Calculated properties

Q: What does ωB97M-V//ωB97X-D3(BJ) give for the gas-phase dissociation SiHBrI2⁻ → SiHI2 + Br⁻ (remark: not checked against measurements)?
A: The fragmentation energy at 0 K is 1.86 eV.

Q: What does PBEsol give for the band of the antisymmetric C-H stretch of CH3 bonded to Si (4 modes per cell) at the reacting site after the step N-H* + SiMe3(NMe2) → N-SiMe2(NMe2)* + CH4 on β-Si3N4(0001) with 6.0 NH2 and 6.0 NH per nm² (1.5 nm² cell) (remark: not checked against measurements; the product may have lower forms)?
A: The infrared intensity per cell for polarization perpendicular to the surface is 9.6 km/mol.

Q: What does PBE0-D3(BJ) give for gaseous [AlH2(SH)]2?
A: The interatomic distance between the central aluminum atom and the hydrogen atom of the ligand is 1.578 Å, the interatomic distance between the central aluminum atom and the sulfur atom of the ligand is 2.372 Å, the IAO charge on the central Al is 0.58 e, the q_Bader(Al), central atom is 2.26 e and the internuclear distance between the central atoms is 3.149 Å.

Q: What does PBE0-D3(BJ)/SMD//B3LYP-D4 give for the aqueous cleavage of the Si-N bond of Si(NH2)3-NHCH3 (a cluster model of SiCN) by water (3 further explicit waters, in pure water, associative path) (remark: this method missed its lab check)?
A: The complexation free energy at 25 °C (reactant complex minus separated reactants) is -0.2 kJ/mol, the ΔG_TS1 relative to the sum of the isolated reactants (Si–O bond making, T = 25 °C) is 60.5 kJ/mol, the G(adduct intermediate) − G(separated reactants) at 25 °C is -15.2 kJ/mol, the Gibbs free energy change ΔG on going from the separated reactants to the second TS (Si–N scission) at 25 °C is -8.3 kJ/mol and the Gibbs free energy change from the separated reactants to the product complex at 25 °C is -62.2 kJ/mol.